Calculated properties

SrLaScGeO6 (R3) by r²SCAN => formation energy -3.2 eV per atom
tetragonal LiCu$_{2}$TaTe$_{4}$ (No. 111) by r2SCAN+rVV10 => formation energy -0.4 eV per atom
tetragonal MgRu$_{2}$Ge$_{2}$ (No. 139) by r²SCAN => formation energy -0.3 eV per atom
CsAg2VSeS3 (C2) by r2SCAN+rVV10 => formation energy -0.8 eV per atom
tetragonal Ru2Si3 (P-4c2) by r²SCAN => formation energy -0.6 eV per atom
monoclinic Al$_{5}$Ta$_{24}$Se$_{49}$ (No. 6) by r2SCAN+D4 => formation energy -0.9 eV per atom
Si9Se2 (P-4m2) by r2SCAN+rVV10 => formation energy -0.1 eV per atom
In2SiO5 (Pnnm) by HSE => formation energy -2.1 eV per atom